Simulation summary

formula & symmetry & functional & remark & TiIr2–TiCo2 mixing energy (Pnma endmembers as reference) [meV per atom] \\
\hline
Co5Ir3Ti4 & Pm, No. 6 & PBEsol & doubtful: the cell and its end members may not have kept one structure & -2.202 \\